DFT results

Tb4ZrAl15 (R-3m) by r2SCAN → real part of the dielectric function at 633 nm 2.4, imaginary part of the dielectric function at 633 nm 26
SrPtSnGe2 (I4mm) by r2SCAN → real part of the dielectric function at 633 nm 0.91, imaginary part of the dielectric function at 633 nm 15
Pd2Sn (P63/mmc) by r2SCAN → real part of the dielectric function at 633 nm -6.5, imaginary part of the dielectric function at 633 nm 12
TaNi2Ru (P4/mmm) by r2SCAN → real part of the dielectric function at 633 nm 2.3, imaginary part of the dielectric function at 633 nm 45
La3Mg7Ag2 (R-3m) by r2SCAN → real part of the dielectric function at 633 nm -12, imaginary part of the dielectric function at 633 nm 17
Ba2AuAs3 (Fmmm) by r2SCAN+rVV10 → real part of the dielectric function at 633 nm 7.7, imaginary part of the dielectric function at 633 nm 15
Mn23C6 (Fm-3m) by r2SCAN → real part of the dielectric function at 633 nm 5.2, imaginary part of the dielectric function at 633 nm 27
MnPt2Cu (P4/mmm) by r2SCAN → real part of the dielectric function at 633 nm -0.65, imaginary part of the dielectric function at 633 nm 23
Ti2Ru5SiB2 (P4/mbm) by r2SCAN → real part of the dielectric function at 633 nm 16, imaginary part of the dielectric function at 633 nm 29
Hf2ZrN (Pnna) by r2SCAN → real part of the dielectric function at 633 nm 1.8, imaginary part of the dielectric function at 633 nm 19
Tl5PaS6 (C2/m) by r2SCAN+rVV10 → real part of the dielectric function at 633 nm 8.2, imaginary part of the dielectric function at 633 nm 5.4
PbSn3Se4 (Cmmm) by r2SCAN+rVV10 → real part of the dielectric function at 633 nm 24, imaginary part of the dielectric function at 633 nm 38